## ScGaB (scandium gallium boride) in P-3m1
r2SCAN results
total magnetic moment per atom: 0.00 Bohr magnetons per atom

## Se2O5 (diselenium pentoxide) in P21/c, (10-2) surface
r2SCAN+rVV10 results
surface energy γ: 0.22 J m⁻²

## RbY2AsTe2 in P-3m1
r2SCAN+rVV10 results
crystallographic density Dx: 5.13 g/cm³
decomposition energy (negative if stable): 35 meV per atom
energy of cohesion: 4.61 eV/atom

## LiPd2ScSe2 (lithium palladium scandium selenide) in I-42d
r2SCAN results
K0: 82 GPa

## Ru2HfSi in Fm-3m
r2SCAN results
enthalpy of formation: -0.84 eV/atom

## ScSbO2 in R-3m, element: Sb
r2SCAN results
span of antimony-121 isomer shifts δ over all sites: 0.00 mm/s
¹²¹Sb quadrupole coupling constant: 20.53 mm/s

## Dy2O3 (dysprosium(III) oxide) in P3m1
HSE06 results
remark: 4f levels left out
calculated energy band gap: 4.64 eV
experiment: Dy2O3 (Ia-3): band gap 4.8 eV

## Ba2CdO3 (barium cadmium oxide) in Pnma
r2SCAN+rVV10 results
crystallographic density Dx: 6.30 g/cm³
decomposition energy (negative if stable): 83 meV per atom
energy of cohesion: 4.64 eV/atom

## SrPb2S3 in C2/m
r2SCAN+rVV10 results
crystallographic density Dx: 6.21 g/cm³
decomposition energy (negative if stable): 14 meV per atom
energy of cohesion: 4.17 eV/atom

## La2TiO5 in Pnma
HSE06 results
calculated minimum direct band gap: 5.26 eV
calculated E_gap with SO coupling: 5.12 eV

## Sc6InGa in P-6m2
r2SCAN results
K0: 69 GPa

## Hf11Sn2N10 in P-6m2
r2SCAN results
crystallographic density Dx: 12.93 g/cm³
decomposition energy (negative if stable): 43 meV per atom
energy of cohesion: 7.07 eV/atom
Fermi-level density of states: 0.22 per eV per atom

## UTaC2 (uranium tantalum carbide) in Pnma
r2SCAN results
crystallographic density Dx: 13.78 g/cm³
decomposition energy (negative if stable): 26 meV per atom
energy of cohesion: 7.74 eV/atom
Fermi-level density of states: 0.61 per eV per atom

## BeGeSb2 in I-42d, (112) surface
r2SCAN+rVV10 results
remark: may be polar
surface energy γ: 0.88 J m⁻²

## La2O2(O2) in C2/m
G0W0 from r2SCAN (with r2SCAN's spin-orbit coupling added) results
calculated G0W0+SOC direct–fundamental gap difference: 0.14 eV

## V-Cr compound VCr2 in I4/mmm
r2SCAN results
crystallographic density Dx: 6.73 g/cm³
decomposition energy (negative if stable): 32 meV per atom
energy of cohesion: 3.83 eV/atom
Fermi-level density of states: 0.65 per eV per atom

## Mg3Cu2 in P4132
LDA results
enthalpy of formation: -0.05 eV/atom

## IrIn31Sb32 in Cm
r2SCAN results
crystallographic density Dx: 5.68 g/cm³
decomposition energy (negative if stable): 37 meV per atom
energy of cohesion: 2.77 eV/atom
Fermi-level density of states: 0.08 per eV per atom

## Sr5Rh16O32 (strontium rhodium oxide) in P1
r2SCAN results
remark: the magnetic order is undecided
site magnetic moment (max.): 0.18 μB
saturation magnetization: 0.00 T
abs(P(EF)): 1 %
E(lowest non-FM order) − E(FM): -2 meV per magnetic atom

## lisiguangite (BiCuPtS3)
HSE06 results
total magnetic moment per atom: 0.00 Bohr magnetons per atom

## MnAs3 in Im-3
r2SCAN results
enthalpy of formation: -0.16 eV/atom

## Ir-Ga compound Ir2Ga in P4/mmm
r2SCAN results
crystallographic density Dx: 17.86 g/cm³
decomposition energy (negative if stable): 96 meV per atom
energy of cohesion: 5.89 eV/atom
Fermi-level density of states: 0.65 per eV per atom

## Sc3Ti2N5 (scandium titanium nitride) in R-3m, neutral vacant nitrogen site
r2SCAN results
net moment change per monovacancy (ΔM_vac): 0.00 μB

## Si20S39 in P1
r2SCAN+rVV10 results
self-trapping energy EST for electrons: 0.32 eV
depth of the electron polaron state below the conduction band minimum: 1.36 eV